{"compound": "MgRu2Ge2", "space_group": "I4/mmm", "system": "Os substituting for Ru, 1 in 10", "method": "WC", "D(E) averaged from about 0.4 eV below to about 0.4 eV above EF [states/eV per atom]": 0.379}
{"compound": "rock-salt CdO", "system": "arsenic dopant on an oxygen site, dopant: As, 12.5%", "method": "WC", "D(E) averaged from about 0.4 eV below to about 0.4 eV above EF [states/eV per atom]": 0.279}
{"compound": "D022 Al₃Ti", "system": "platinum dopant on an aluminum site (site 2 of 2), 1 out of 27", "method": "HSE06", "D(E) averaged from about 0.4 eV below to about 0.4 eV above EF [states/eV per atom]": 0.410}
{"compound": "V3Cr3Mn2", "space_group": "Pmmm", "system": "neutral V vacancy (site 3 of 3), 32-atom cell", "method": "r2SCAN", "D(E) averaged from about 0.4 eV below to about 0.4 eV above EF [states/eV per atom]": 0.724}
{"compound": "YRu2GeP", "space_group": "I4mm", "system": "Ni substituting for Ru, 1 in 10", "method": "PBEsol", "D(E) averaged from about 0.4 eV below to about 0.4 eV above EF [states/eV per atom]": 0.420}
{"compound": "Ti₂CrGe₂", "space_group": "P4/mbm", "system": "tungsten dopant on a titanium site, 1 out of 12", "method": "r2SCAN", "D(E) averaged from about 0.4 eV below to about 0.4 eV above EF [states/eV per atom]": 0.553}
{"compound": "FePd6In", "space_group": "P4/mmm", "system": "Cd substituting for In, 1 in 4", "method": "PBEsol", "D(E) averaged from about 0.4 eV below to about 0.4 eV above EF [states/eV per atom]": 0.807, "spin polarization near the Fermi level [%]": -14.30, "total spin magnetic moment of the cell [μB]": 16.78, "largest local magnetic moment (spin contribution) [μB]": 3.283}
{"compound": "Co₃CaB₂", "space_group": "P6/mmm", "system": "neutral vacancy on the cobalt sublattice, 36 atoms per supercell", "method": "r2SCAN", "D(E) averaged from about 0.4 eV below to about 0.4 eV above EF [states/eV per atom]": 0.401}